Crystal & Symmetry & Functional & Remark & Result \\
\hline
BaAgO2 & Cmmm, no. 65 & SG4 & - & atomic volume 17.2 A^3/atom \\
InGa5As6 & P31m, no. 157 & DFT-LDA & doubtful: the gap is so narrow that the bands may be crossed or inverted & calculated bandgap 0.02 eV \\